First-principles data

According to rVV10, As_S (next to 1 Cu, 1 Hf and 2 Sc) in ScCuHfS4 (scandium copper hafnium sulfide) [Imma, #74] (1 of 16 replaced) (remark: doubtful: it includes the strain energy of another functional's geometry) has a substitution energy of 2.80 eV.